First-principles data

With RPBE, we obtain for Ge diffusion along the coincidence interface of Ir(111) with O-terminated α-quartz SiO2(0001) (matched at 13:4 surface cells, rotated by 13.9°, SiO2 strained by -0.4% and -0.4%) (remark: the same calculation in r2SCAN missed its lab check; an idealized interface; metastable, as the host can rebuild around the defect) an E$_m$^[-101] (Ge interstitial/interstitialcy) of 1.52 eV and an E$_m$^[1-21] (Ge interstitial/interstitialcy) of 1.52 eV.